crystal & system & functional & result \\
\hline
otherwise H-covered Si(001) with a (2×1) reconstruction & reaction Si2H6(g) → SiH3* + SiH3* (dissociative adsorption; SiH3 goes to the Ge atom and SiH3 to the Si atom) at neighbouring atoms of two dimers in one row (bare Si and bare Ge), 2.36 nm² surface cell & r²SCAN+rVV10 & length of the new Si-Ge bond in the product 2.37 Å; length of the new Si-Si bond in the product 2.35 Å \\
H-covered Ge(001)-2×1 & reaction Si3H8(g) + H* → SiH3* + Si2H6(g) (exchange with a surface group; the molecule's Si atom gives one of its own H atoms to the leaving group, and takes the surface's) at a surface Ge atom, 2.56 nm² cell & r²SCAN+rVV10 & length of the new Si-Ge bond in the product 2.37 Å; length of the new Si-H bond in the product 1.49 Å \\